DFT results

At the TASK level, amorphous indium-gallium-zinc oxide with a cation ratio of In:Ga:Zn = 3:2:1 (remark: a learned potential made the glass; not checked against measurements) shows a mean electron effective mass, me* of 0.277 m_0.